CaFe2O4 [Pmmn] | r2SCAN+U | electron effective mass m* 2.40 mₑ
Cl6Cs2InMn [R-3m] | r2SCAN+U+rVV10 | electron effective mass m* 0.46 mₑ
Mg3Mo2O11Se [P-1] | r2SCAN meta-GGA | electron effective mass m* 7.50 mₑ
C24H34Cl4N2O4Ti [P-1] | r2SCAN+rVV10 | electron effective mass m* 5.90 mₑ
BrClRh2Te2 [Cm] | r2SCAN+rVV10 | electron effective mass m* 0.49 mₑ
Cl4CrCsH18N6O8 [R-3] | r2SCAN+U+rVV10 | electron effective mass m* 17.00 mₑ
As2CuK2Rb3 [R-3m] | r2SCAN+rVV10 | electron effective mass m* 0.24 mₑ
C9H12Cl2CuN4 [P-1] | r2SCAN+rVV10 | electron effective mass m* 40.00 mₑ
Hg3MgTe4 [Pmn21] | r2SCAN+rVV10 | electron effective mass m* 0.06 mₑ
C8H7CuO2S [Pc] | r2SCAN+rVV10 | electron effective mass m* 1.20 mₑ
As2Co2O7 [Cm] | r2SCAN+U | electron effective mass m* 0.40 mₑ
C10H12S4 [P-1] | r2SCAN+rVV10 | electron effective mass m* 2.20 mₑ